First-principles data

crystal; space group; case; method; remark; result
SrHg2; P6/mmm; r2SCAN structure; LAK + Boltzmann transport with a constant relaxation time; "the same calculation in r2SCAN missed its lab check on Hall coefficients for a constant mean free path; the lattice has imaginary phonons at 295 K in one or more functionals; a component's sign depends on the scattering that is assumed"; "ordinary Hall coefficient for B ∥ a and ωcτ ≪ 1 at 295 K (RH < 0 for electrons) 1.35 ×10⁻¹⁰ m³/C; ordinary Hall coefficient R0 in the low-field limit (T = 295 K, H ∥ c, negative for electrons) 13.1 ×10⁻¹⁰ m³/C; ordinary ⟨RH⟩ (295 K, B → 0, orientation average) 5.27 ×10⁻¹⁰ m³/C"
O at the bcc Mo Σ5(001) twist boundary; -; interstitial occupancy, solute areal density of 1.01×10¹⁴ cm⁻²; r2SCAN + Landauer transport; "this method missed its lab check on pure metals' clean boundaries; may not be converged"; "change in specific resistance relative to the clean grain boundary 0.060 fΩ m²; area-normalized resistance 1.17 fΩ m²; mean electron reflection probability 59.2 %; ballistic Landauer conductance per unit area 0.5049 ×10¹⁵ S/m²"
amorphous SiO2 with 4.1 OH per nm²; -; "reaction O-H* + MoO2Cl2 → O-MoO2Cl* + HCl at a full inhibitor layer of trimethoxy(propyl)silane (bound by Si(nPr)(OMe)3 + H* → SiC5H13O2* + CH4O; 2.8 per nm²), 1.45 nm² cell, gas at 10 Pa"; transition-state theory on rev-vdW-DF2//r2SCAN+rVV10; "not checked against measurements; one patch of a glass that a learned potential made; the slab has a lower form; with estimated vibrations"; "log10 of net reaction events per site per second at 250 °C, disregarding competing reactions -12.7; log10 of net reaction events per site per second at 400 °C, disregarding competing reactions -10.1; log10 of net reaction events per site per second at 550 °C, disregarding competing reactions -8.5"
monoclinic hafnium oxide; P21/c, No. 14; complex formed by an Al atom occupying a Hf lattice site and a H interstitial, overall spin moment 1 μB when the defect charge is -1, 0 μB when it is -2, metastable arrangement when it is -1; HSE06; "one charge is never the lowest (negative U); it has rearranged away from the named sites"; "(-/2-) charge transition level above the VBM 2.73 eV; (-/2-) charge transition level below the CBM 2.99 eV"
amorphous InGaZnO4 (cooled at 3 K/ps); -; Ga atom (bonded to 4 O at 1.80 to 1.88 Å), defect-free, quenched sample 2; HSE06 on r2SCAN geometries; "such values missed their lab check; a learned potential made the glass"; ⁷¹Ga quadrupole coupling constant (C_Q) -15.3 MHz
amorphous HfO2 on amorphous SiO2 (model 2); -; "O atom (bonded to 3 Hf at 2.06 to 2.11 Å; 5.3 Å into the amorphous HfO2 from the interface) in a stack"; HSE06; one small model of the interface; ground-state IAO charge of O -0.80 e
interstitial O atom at the asymmetric 53° (12 -10 -2 3)/(-4 -6 10 13) GB in hcp Ru; -; MLFF-screened site, rank 100 out of 161 counting from the most stable, areal solute concentration 0.77 atoms/nm²; LAK + Landauer transport; the same calculation in r2SCAN missed its lab check on pure metals' clean boundaries; "change in specific resistance relative to the clean grain boundary 0.067 fΩ m²; area-normalized resistance 0.863 fΩ m²; average reflection probability of electrons arriving from the (12 -10 -2 3) grain 54.4 %; average reflection probability of electrons arriving from the (-4 -6 10 13) grain 61.2 %; ballistic Landauer conductance per unit area 0.6701 ×10¹⁵ S/m²"
Si(111) terminated with one H per outermost Si atom; -; "etch step (*Si)2Si(OH)2 + H2O(g) + NH3(g) → (*Si)Si(OH)3 + *SiH + NH3(g) (H2O breaking the Si-Si back bond, with NH3 as the proton's relay; once the site has reacted with 1 H2O), 1.15 nm² supercell"; RPBE//r2SCAN+rVV10; "r2SCAN+rVV10 missed its lab check on barriers; a higher saddle may lie on the way"; "intrinsic barrier from the adsorbed state 1.53 eV; energy of the TS referenced to the separated reactants 1.10 eV; reverse activation barrier relative to the adsorbed products 1.64 eV"
a single Cu adatom at an A step (with a square microfacet), with Ru in every second site of its edge, of Cu(111); -; -; r2SCAN+rVV10; the added element's arrangement is assumed; energy change on moving from the terrace to the foot of the step -0.826 eV
amorphous In-Ga-Zn-O (In:Ga:Zn = 1:1:2); -; O atom (bonded to 1 In, 1 Ga and 2 Zn at 1.84 to 2.19 Å), undefected host, quenched structure no. 4; r2SCAN with semicore states; "such values missed their lab check; a learned potential made the glass; the sign means little, as η is near 1"; ¹⁷O quadrupole coupling C_Q (eQV_zz/h) -4.14 MHz
Sn4 cluster adsorbed on the bare theta-TaN(0001) surface with Ta termination; -; most stable structure located, not reacted with the substrate; PBEsol; "the same calculation in r2SCAN+rVV10 missed its lab check; a larger cell may hold a lower, longer shape; the program warned about an electronic state"; "energy to remove one atom from the cluster as an isolated adatom 0.16 eV; average binding energy per atom of the supported cluster, free-atom reference (positive = bound) 5.00 eV"
a-Si3N4 with 4.3 NH2/nm² and 4.3 NH/nm²; -; "reaction [C2H3O2]* + HfCpCl3 → Cl* + [C2H3O2]Hf(C5H5)Cl2 (HfCpCl3 = trichloro(cyclopentadienyl)hafnium) at a full inhibitor layer of acetic acid (bound by AcOH + NH2* → C2H3O2* + NH3; 4.3 per nm²), less one molecule per cell,, supercell area 1.16 nm², p_gas = 10 Pa"; transition-state theory on rev-vdW-DF2//r2SCAN+rVV10; "not checked against measurements; its edge-sharing tetrahedra may be unusually reactive; one patch of a glass that a learned potential made; the slab has a lower form; with estimated vibrations"; "log10 of net reaction events per site per second at 150 °C, disregarding competing reactions -11.6; log10 of net reaction events per site per second at 250 °C, disregarding competing reactions -9.9; log10 of net reaction events per site per second at 350 °C, disregarding competing reactions -8.7"